Simulation summary

When CuIr4Y2Si3 in P-4m2, No. 115 is calculated with r2SCAN meta-GGA, the bulk modulus is 189 GPa.